a free-standing (011) film of 8 cation layers cut from monoclinic (P21/c) HfO2, with 4 H2O taken up on each face per 37 Å² cell by r²SCAN+rVV10 (remark: not checked against measurements; the lowest empty level may be a vacuum state; some molecules are loosely bound and turn easily; sensitive to the arrangement of H; the k-mesh can miss a band edge) → EA (average of both surfaces) 0.60 eV, theoretical energy band gap (counting any surface states) 4.65 eV
a free-standing (011) film of 6 cation layers cut from polar orthorhombic (Pca21) Hf0.5Zr0.5O2, polar axis c, Hf and Zr in alternate planes, 1×2 cell, with 1 × (O²⁻ added on the positive face and O²⁻ taken off on the negative face) per 75 Å² cell by r²SCAN+rVV10 (remark: not checked against measurements; the k-mesh can miss a band edge) → electron affinity of the P+ face measured from the bulk E_C 1.84 eV, EA (bulk band edge, negative polar face) 1.56 eV
a free-standing (101) film of 2 cation layers cut from rutile (P42/mnm) TiO2, bare by HSE06 on r²SCAN+rVV10 geometries (remark: not checked against measurements; the k-mesh can miss a band edge) → electron affinity from the bulk CBM, averaged over both surfaces 3.83 eV
polar o-phase (Pca21) ZrO2 (011) film with 8 layers of metal ions and vacuum on both sides, polar axis: c, adsorbate: O as peroxide, atoms added per face per cell: 3, cell area: 38 Å² by one-shot HSE06 on r²SCAN+rVV10 orbitals and geometries (remark: not checked against measurements; the k-mesh can miss a band edge) → electron affinity of the P+ face measured from the bulk E_C 3.09 eV, EA (bulk band edge, negative polar face) 3.91 eV